Ca substituting for Cd in rock-salt CdS [Fm-3m] (1 in 16) was studied in DFT-PBEsol, where its substitution energy equals -3.26 eV.